At the r2SCAN level, Cs2Sr2SbAs (P4mm) shows a conduction-band effective mass of 0.25 mₑ.

At the r2SCAN+D3(BJ) level, Ca3At2I4 (P-1) (remark: doubtful) shows a conduction-band effective mass of 0.73 mₑ.

At the HSE06 level, Ag2ZnSiSe2S2 (C2) shows a conduction-band effective mass of 0.19 mₑ.

At the r2SCAN level, KRbRuSe2Cl4 (I-4m2) shows a conduction-band effective mass of 0.75 mₑ.

At the PBEsol level, InB3N4 (P-4m2) (remark: doubtful) shows a conduction-band effective mass of 0.55 mₑ.

According to HSE06+D3(BJ), HfH2SeS (C2/m) has a conduction-band effective mass of 0.49 mₑ.

According to r2SCAN, SrLaPS (R3m) has a conduction-band effective mass of 0.39 mₑ.

At the r2SCAN level, Sn3O2I2 (C2/m) shows a conduction-band effective mass of 0.33 mₑ.

According to PBEsol, BeLiAgGeS4 (I-4) has a conduction-band effective mass of 0.43 mₑ.

At the r2SCAN+D3(BJ) level, CaOF (C2/m) shows a conduction-band effective mass of 1.34 mₑ.

According to r2SCAN, KInO2 (P63/mmc) has a conduction-band effective mass of 0.33 mₑ.

At the HSE06 level, AgCo2BO4 (I-42m) (remark: not the ground state) shows a conduction-band effective mass of 0.36 mₑ.